Simulation summary

Calculations on a short-circuited metal-ferroelectric-metal capacitor of P4mm PbTiO₃(001) with SrO-terminated SrVO₃(001) as the metal (17 cation planes thick, ending in TiO2, cubic perovskite SrVO3 strained to fit the film, abrupt single-domain model, planes counted from the interface that the polarization points away from) with r2SCAN+rVV10 (remark: not checked against measurements) yield an average atoms-in-molecules (AIM) charge per cation in cation layer 13 of 2.30 e, an average atoms-in-molecules (AIM) charge per cation in cation layer 14 of 1.43 e, an average atoms-in-molecules (AIM) charge per cation in cation layer 15 of 2.29 e, an average atoms-in-molecules (AIM) charge per cation in cation layer 16 of 1.42 e and an average atoms-in-molecules (AIM) charge per cation in cation layer 17 of 2.27 e.
Calculations on a Zn atom (bonded to 4 O; to 5 O without the defect; 2.19 Å from the defect) at an O vacancy holding one H (charge -1; as H on metal; the missing O was bonded to 2 In and 2 Zn; nearest metals Zn at 1.6 Å, Zn at 2.2 Å, In at 2.3 Å, In at 2.6 Å and Zn at 3.1 Å) in am-InGaZnO₄ with r2SCAN (remark: such values missed their lab check; a learned potential made the glass; it may ionize in a larger cell; metals trap two of the electrons, and in HSE06 such forms are almost never as stable as charge +1; includes a lasting rearrangement of the glass) yield a ⁶⁷Zn C_Q of 19.2 MHz and an asymmetry parameter of the nuclear quadrupole interaction of 0.39.
Calculations on WGe₂ (#62) (relaxed using the r2SCAN functional, b the shortest axis and c the longest) with LAK yield a ρ₀λ product along a (constant mean free path approximation) of 95.5 ×10⁻¹⁶ Ω m², a product of bulk resistivity and electron mean free path for current along b, with constant mean free path of 65.4 ×10⁻¹⁶ Ω m², a product of bulk resistivity and electron mean free path for current along c, with constant mean free path of 87.2 ×10⁻¹⁶ Ω m² and a constant-mean-free-path ρλ (harmonic mean over the three principal axes) of 80.6 ×10⁻¹⁶ Ω m².
With RPBE//r2SCAN+rVV10, we obtain for the etch step (*Ge)(*Si)(*SiH)SiF + HF(g) → (*Ge)(*SiH)SiF2 + *SiH (HF breaking the Si-Si back bond; Ge in place of one of the site's Si neighbours) on silicon (100)-(2×1) with a single hydrogen on each dimer atom (lateral cell area of 1.18 nm²) (remark: r2SCAN+rVV10 missed its lab check on barriers) an energy barrier from the adsorbed state of 1.59 eV, an apparent activation barrier relative to the separated reactants of 1.52 eV and an energy barrier for the back reaction of 1.90 eV.
With RPBE//rev-vdW-DF2, we obtain for MoSi₂ (001) (#139) (outer planes as cut: Mo/Si/Si/Mo at depths of 0.0/1.3/2.6/3.9 Å, axes: 3.2 × 3.2 × 7.9 Å) (remark: not checked against measurements) a surface energy (at mid-range chemical potentials) of 3.80 J m-2.
With LDA on rescaled PBEsol geometries, we obtain for the step along [011] on the Al-terminated (100) surface of NiAl (#221) (unreconstructed, one layer high, from the vicinal (5 -1 1) surface with terraces 10.1 Å wide, third lowest-energy edge termination in PBEsol at midway chemical potentials, whose least coordinated atom is Al with 4 neighbours, with 1 more Al atom per period than the crystal and its terraces would have) (remark: the same calculation in r2SCAN+rVV10 missed its lab check) an E_step per period (μ halfway between the pure-element limits) of 1302 meV, a formation energy per unit length of step edge (chemical potentials centered between the pure-element bounds) of 324.6 meV/Å, a step formation energy per period in the Ni-rich limit (μ_Ni of pure Ni) of 2012 meV and a step formation energy per period in the Al-rich limit (μ_Al of pure Al) of 593 meV.
With r2SCAN+rVV10, we obtain for one CH4 molecule on free-standing monolayer h-BN with a triangular nine-atom hole (six B and three N) whose 9 rim atoms each carry one H (TS geometry for crossing the membrane) a harmonic frequency of the guest's 7th highest mode (frozen sheet) of 1338 1/cm, a harmonic frequency of the guest's 8th highest mode (frozen sheet) of 1329 1/cm, a harmonic frequency of the guest's 9th highest mode (frozen sheet) of 1293 1/cm, a harmonic frequency of the guest's 10th highest mode (frozen sheet) of 441 1/cm, a harmonic frequency of the guest's 11th highest mode (frozen sheet) of 185 1/cm and a harmonic frequency of the guest's 12th highest mode (frozen sheet) of 155 1/cm.
With LAK on r2SCAN geometries, we obtain for a Zn atom (bonded to 4 O; 3.94 Å from the defect) (the lower in coupling of 2 such) at an O vacancy holding two H (charge +2; as one H on metal and a hydroxyl; the missing O was bonded to 2 In and 2 Zn; nearest metals Zn at 2.0 Å, In at 2.1 Å, In at 2.6 Å, Zn at 3.0 Å and Zn at 3.0 Å) in In-Zn-O in the amorphous phase (In:Zn at. ratio 1:2) (remark: such values missed their lab check; a learned potential made the glass) a ⁶⁷Zn C_Q of 28.6 MHz.
Calculations on gaseous CF2I (name: difluoroiodomethyl radical) with r2SCAN-D4//ωB97X-D3(BJ) (remark: not checked against measurements) yield a first vertical ionization energy of 9.20 eV, a vertical electron affinity of 0.77 eV, an adiabatic electron affinity of 2.30 eV and a vertical detachment energy of the anion of 3.27 eV.
Calculations on the gas-phase reaction BiH2(NHMe) → BiH2 + NHMe with a collision-limit estimate on CCSD(T)//PBE0-D3(BJ) (remark: not checked against measurements) yield a log10(k∞,max/s⁻¹) at 200 °C of -2.7, a log10(k∞,max/s⁻¹) at 300 °C of 0.9 and a log10(k∞,max/s⁻¹) at 400 °C of 3.4.
Calculations on gaseous LaCl3(AsH3)⁺ (doublet, cation of: (arsine)trichlorolanthanum) with ωB97X-D3(BJ) yield a Hirshfeld partial charge on lanthanum of 1.02 e, a Hirshfeld charge on each Cl atom of -0.20 e, a Hirshfeld charge on the arsine ligand of 0.56 e, an integrated spin density on the La atom (Hirshfeld partitioning) of 0.02, a Hirshfeld spin population on each Cl atom of 0.12 and a Hirshfeld spin population on the arsine ligand of 0.61.
Calculations on Ce-doped polar orthorhombic ZrO₂ (Pca2₁) with Ce on 6.25% of cation sites (single-domain (001) epitaxial film at 0% in-plane biaxial strain, single Zr₃₀Ce₂O₆₄ SQS, 1 ∥ long axis, 3 ∥ polarization defined relative to the fluorite phase) with r2SCAN+rVV10 (remark: not checked against measurements) yield a piezoelectric constant e33 of -1.77 C/m², a piezoelectric constant e31 of -1.63 C/m², a piezoelectric constant e32 of -1.92 C/m², a piezoelectric constant e15 of -0.22 C/m² and a piezoelectric constant e24 of 0.73 C/m².
Calculations on the first transition state in the aqueous cleavage of the Si-O bond of Si(OH)3-OSiH3 (a cluster model of SiO2) by water (helped by NH4⁺) (3 further explicit waters, etchant at 1 mol/L, associative path; at this point: Si-O forms and H transfer) with B3LYP-D4/C-PCM yield a Si(central)–O(leaving) bond length of 1.723 Å, an abs(ν_imag) of 542 1/cm, a Si···O distance for the bond being formed of 1.893 Å and an angle θ between the incipient bond and the bond to the leaving group (LG) of 178 degrees.
Calculations on an O atom (bonded to 3 In and 1 Ga; 3.42 Å from the defect) at an O vacancy (charge 0; the missing O was bonded to 3 In; nearest metals In at 1.7 Å, In at 1.9 Å, In at 2.3 Å, In at 3.1 Å and Ga at 3.3 Å) in amorphous 2:1:1 indium-gallium-zinc oxide with r2SCAN (remark: not checked against measurements; a learned potential made the glass; with the core hole its sign may differ) yield an initial-state oxygen 1s core-electron binding energy minus its mean value in the film without defects of -0.02 eV and an initial-state O 1s core-level binding energy shift relative to the same atom in the defect-free structure of -0.22 eV.
Calculations on a surface Pd atom (bonded to 9 Pd, and to Cl of the adsorbate; level with the adsorbate-free surface's top heavy atom; one of 3 alike) beside the adsorbed product of the step MoO2Cl2 → MoO2Cl* + Cl* on pristine Pd(111) (coverage 0.95 × 10¹⁴ cm⁻²) with r2SCAN+rVV10 (remark: the product may have lower forms) yield a smallest bonded Pd–Pd distance of 2.70 Å, a Pd-Pd bond length (max) of 2.87 Å and a bond length between surface Pd and adsorbate Cl of 2.44 Å.
With ωB97M-V//ωB97X-D3(BJ), we obtain for dissociative electron attachment to gas-phase WH₂F₂ yielding F⁻ and WH₂F (remark: not checked against measurements; a ground state's spin is unsure) an E_th (thermochemical, 0 K) of 2.50 eV.
With LC-ωPBE-D3(BJ)/SMD//B3LYP-D4, we obtain for Si–O bond cleavage in Si(OSiH₃)₂F-OSiH₃ (a cluster model of SiO₂) by HF₂⁻ in aqueous solution (3 additional explicit water molecules, 1 M etchant, associative pathway, not the lowest path found) (remark: this method missed its lab check) an activation free energy at 25 °C (largest rise from the reactants or any earlier minimum) of 48.7 kJ/mol.
With PBE0-D3(BJ)/SMD//B3LYP-D4, we obtain for the reaction of Si(OH)₃(CH₃) with NH₂OH in water to give CH₄ and Si(OH)₃(ONH₂) (pure water as a continuum only, non-dissociated solutes at 1 mol/L) (remark: checked against only a few measurements) a change in Gibbs energy on reaction at 25 °C of -78.1 kJ/mol.
With RPBE//r2SCAN+rVV10, we obtain for the reaction Hf* + 4 F* + CO(g) → Hf vacancy + HfF4(CO)(g) at a top Hf atom (originally bonded to 6 F) on HfF₄(100) (lateral cell area of 1.52 nm²) (remark: not checked against measurements) an overall energy of reaction per atom etched of 0.69 eV.
With harmonic transition-state theory on rev-vdW-DF2, we obtain for the Langmuir–Hinshelwood step Al(CH₃)(a) + H(a) → Al(a) + CH₄(a) on the Al-terminated (110) face of Al₃Ta (remark: this method missed its lab check on barriers; a lower minimum lies just before the saddle) a log10 of the forward rate constant in s⁻¹ at 200 °C, per site at unit coverages of -2.0, a log10 of the forward rate constant in s⁻¹ at 300 °C, per site at unit coverages of 0.5 and a log10 of the forward rate constant in s⁻¹ at 400 °C, per site at unit coverages of 2.3.
With RPBE on rescaled r2SCAN geometries, we obtain for one additional C atom incorporated in an amorphous W₂N matrix (averaged over cells, excluding ZPE) (remark: not checked against measurements; the glass itself settled at a site, which makes this unsure; for H in metallic glasses such barriers are mostly above the measured ones; a learned potential made the glass) a diffusion energy barrier of 2.65 eV.
With r2SCAN+rVV10//rev-vdW-DF2, we obtain for SiI4 adsorbed on Si-terminated PtSi(011) (axes b < a < c) (remark: the same calculation in rev-vdW-DF2 missed its lab check on binding energies; a pose with a barely broken bond is lower; some starts fell apart, so it may be short-lived) a Gibbs adsorption energy within the harmonic approximation at 200 °C and 10 Pa of 0.55 eV, a Gibbs adsorption energy within the harmonic approximation at 300 °C and 10 Pa of 0.82 eV and a Gibbs adsorption energy within the harmonic approximation at 400 °C and 10 Pa of 1.07 eV.
With RPBE ΔSCF on r2SCAN+rVV10 geometries, we obtain for a surface Co atom (bonded to 7 Si, and to Ge of the adsorbate; 0.5 Å below the adsorbate-free surface's top heavy atom) beside reacted GeH4 (split into GeH2 (on Co and Si) and 2 × H (on Si)) on uncovered (111) face of CoSi₂ with a terminal silicon–cobalt–silicon trilayer (coverage 0.91 × 10¹⁴ cm⁻²) (remark: its lab check passed, but had no case like this; its calibration, in a metal, may not carry over; other products may be lower) a Co 2p3/2 core-level binding energy relative to E_F (calibrated against one experimental peak) of 778.69 eV.
Calculations on Nb on Mg's site in MgO (Fm-3m) (charge +3) with r2SCAN yield a Nb self-force constant (same in all directions) of 32.9 eV/Å².